{"formula": "Cr2C", "sg": "Fddd", "case": "-1.5% biaxial strain in the (001) plane", "xc": "r²SCAN", "electronic DOS in a window of about ±0.4 eV centered on the Fermi energy [states/eV per atom]": 0.711, "average in-plane normal stress (+ tensile, − compressive) [GPa]": -10.28}
{"formula": "YZnPb", "sg": "P63/mmc", "xc": "rMS-RPBEl", "electronic DOS in a window of about ±0.4 eV centered on the Fermi energy [states/eV per atom]": 0.190}
{"formula": "Ge3Bi2Se3Te3", "sg": "No. 160", "xc": "SCAN+rVV10", "electronic DOS in a window of about ±0.4 eV centered on the Fermi energy [states/eV per atom]": 0.211}
{"formula": "LaOs4As12", "sg": "Im-3", "case": "-1.6% uniaxial strain along [111]", "xc": "optB88-vdW", "electronic DOS in a window of about ±0.4 eV centered on the Fermi energy [states/eV per atom]": 0.577}
{"formula": "ordered TaPdGe0.5Si0.5", "sg": "No. 26", "xc": "r2SCAN+rVV10", "electronic DOS in a window of about ±0.4 eV centered on the Fermi energy [states/eV per atom]": 0.489}
{"formula": "InNi4", "sg": "Immm", "case": "spins alternating (010) planes", "xc": "r²SCAN", "electronic DOS in a window of about ±0.4 eV centered on the Fermi energy [states/eV per atom]": 1.347, "maximum spin magnetic moment on a single atom [μB]": 0.146, "relative energy E_rel (FM-initialized state taken as zero) [meV per Ni atom]": 40.74}
{"formula": "scandium copper oxide (ScCu7O12)", "sg": "No. 204", "xc": "LDA", "electronic DOS in a window of about ±0.4 eV centered on the Fermi energy [states/eV per atom]": 0.448}
{"formula": "MgNi2 intermetallic", "sg": "No. 62", "xc": "LDA", "electronic DOS in a window of about ±0.4 eV centered on the Fermi energy [states/eV per atom]": 1.052}
{"formula": "Mg4Hf4Cu3AgIn4", "sg": "P-43m", "xc": "rMS-RPBEl", "remark": "doubtful", "electronic DOS in a window of about ±0.4 eV centered on the Fermi energy [states/eV per atom]": 0.414}
{"formula": "manganese gold nitride (Mn3AuN)", "sg": "No. 115", "case": "+3% biaxial strain in the (110) plane", "xc": "GGA-PBEsol", "electronic DOS in a window of about ±0.4 eV centered on the Fermi energy [states/eV per atom]": 0.917, "maximum spin magnetic moment on a single atom [μB]": 3.043, "average in-plane normal stress (+ tensile, − compressive) [GPa]": 7.287}
{"formula": "yttrium manganese iron silicide (YMnFeSi2)", "sg": "No. 5", "xc": "GGA-PBEsol", "electronic DOS in a window of about ±0.4 eV centered on the Fermi energy [states/eV per atom]": 0.762, "spin polarization near the Fermi level [%]": -33.27, "maximum spin magnetic moment on a single atom [μB]": 1.946, "energy difference ΔE with respect to the I-4m2 ordered configuration [meV/atom]": 13.25}
{"formula": "hafnium molybdenum tin sulfide (HfMo2SnS8)", "sg": "No. 10", "case": "at 4 GPa", "xc": "r2SCAN-L", "electronic DOS in a window of about ±0.4 eV centered on the Fermi energy [states/eV per atom]": 0.321}
{"formula": "ordered PbGe0.25Si1.75", "sg": "No. 156", "xc": "r²SCAN", "remark": "doubtful: the cell's symmetry or starting geometry may have kept it from a lower structure", "electronic DOS in a window of about ±0.4 eV centered on the Fermi energy [states/eV per atom]": 0.394}
{"formula": "CoMn intermetallic", "sg": "No. 123", "case": "on the lattice of IrMn", "xc": "LDA", "electronic DOS in a window of about ±0.4 eV centered on the Fermi energy [states/eV per atom]": 1.648, "maximum spin magnetic moment on a single atom [μB]": 2.263}
{"formula": "barium thallium oxide (Ba3Tl2O6)", "sg": "No. 139", "case": "on the lattice of Ba3In2O6", "xc": "r²SCAN", "electronic DOS in a window of about ±0.4 eV centered on the Fermi energy [states/eV per atom]": 0.059}
{"formula": "strontium chromium oxide (Sr3Cr2O8)", "sg": "No. 166", "case": "+1.5% uniaxial strain along [0001], other dimensions held", "xc": "r²SCAN", "electronic DOS in a window of about ±0.4 eV centered on the Fermi energy [states/eV per atom]": 0.381, "spin polarization near the Fermi level [%]": 100, "maximum spin magnetic moment on a single atom [μB]": 1.004, "energy difference ΔE with respect to the unstrained lattice [meV/atom]": 1.740, "tension-positive uniaxial stress [GPa]": 2.939}
{"formula": "Ge10SiC", "sg": "No. 8", "xc": "r²SCAN", "electronic DOS in a window of about ±0.4 eV centered on the Fermi energy [states/eV per atom]": 0.081}
{"formula": "NiSbO2", "sg": "No. 20", "case": "spins alternating (100) planes", "xc": "GGA-PBEsol", "electronic DOS in a window of about ±0.4 eV centered on the Fermi energy [states/eV per atom]": 0.255, "maximum spin magnetic moment on a single atom [μB]": 0.853, "relative energy E_rel (FM-initialized state taken as zero) [meV per Ni atom]": 12.54}
{"formula": "ZrRuCoGa intermetallic", "sg": "No. 131", "xc": "r²SCAN", "electronic DOS in a window of about ±0.4 eV centered on the Fermi energy [states/eV per atom]": 0.290}
{"formula": "Ta5VPt2 intermetallic", "sg": "No. 115", "case": "spins ferromagnetic", "xc": "r²SCAN", "electronic DOS in a window of about ±0.4 eV centered on the Fermi energy [states/eV per atom]": 0.827, "spin polarization near the Fermi level [%]": 12.34, "maximum spin magnetic moment on a single atom [μB]": 1.162}
{"formula": "nickel germanide (NiGe4)", "sg": "No. 152", "case": "+2% biaxial strain in the (0001) plane", "xc": "r²SCAN", "electronic DOS in a window of about ±0.4 eV centered on the Fermi energy [states/eV per atom]": 0.364, "energy difference ΔE with respect to the unstrained lattice [meV/atom]": 7.115, "average in-plane normal stress (+ tensile, − compressive) [GPa]": 3.462}
{"formula": "TaRuCu3Pt", "sg": "R3m", "xc": "HISS", "electronic DOS in a window of about ±0.4 eV centered on the Fermi energy [states/eV per atom]": 0.587}
{"formula": "magnesium vanadium oxide (Mg2V3O8)", "sg": "No. 12", "case": "+1.5% biaxial strain in the (001) plane", "xc": "WC", "electronic DOS in a window of about ±0.4 eV centered on the Fermi energy [states/eV per atom]": 0.255, "spin polarization near the Fermi level [%]": 52.59, "maximum spin magnetic moment on a single atom [μB]": 0.770}
{"formula": "calcium copper bismuth antimonide (Ca2Cu2BiSb)", "sg": "No. 115", "xc": "r2SCAN+SOC", "electronic DOS in a window of about ±0.4 eV centered on the Fermi energy [states/eV per atom]": 0.068}